| Compound | System | Functional | Remark | Initial-state Ga 1s binding-energy shift (relative to its element's mean in the defect-free film) [eV] | Initial-state Ga 1s binding-energy shift (relative to the same atom without the defect) [eV] |
|---|---|---|---|---|---|
| amorphous oxide of In and Ga in the atomic ratio 1:2 | Ga atom (neighbours O at 1.87, 1.88, 1.91 and 1.98 Å; H at 1.80 Å; nearest metal In at 3.05 Å; 1.8 Å from the defect) at interstitial H (charge -1; as H on metal; nearest metals Ga at 1.8 Å, In at 2.1 Å, In at 2.4 Å, In at 3.3 Å and Ga at 3.5 Å) | DFT (r2SCAN) | not checked against measurements; a learned potential made the glass; usually not the lowest form at this charge; includes a lasting rearrangement of the glass; without the cell's charged background, about 0.2 eV higher per unit of positive charge; with the core hole its sign may differ | -0.20 | 0.25 |
| amorphous In-Ga-Zn oxide (In:Ga:Zn = 2:1:3) | Ga atom (with a share of the trapped electrons; neighbours O at 1.88, 1.93 and 1.96 Å; nearest metal Zn at 2.65 Å; 1.74 Å from the defect) at an O vacancy holding one H (charge -1; as H on metal; the missing O was bonded to 1 In, 1 Ga and 1 Zn; nearest metals Zn at 1.7 Å, Ga at 1.7 Å, In at 2.3 Å, In at 2.8 Å and Zn at 3.2 Å) | DFT (r2SCAN) | not checked against measurements; a learned potential made the glass; it may ionize in a larger cell; metals trap two of the electrons, and in HSE06 such forms are almost never as stable as charge +1; without the cell's charged background, about 0.2 eV higher per unit of positive charge; with the core hole its sign may differ | -0.10 | 0.04 |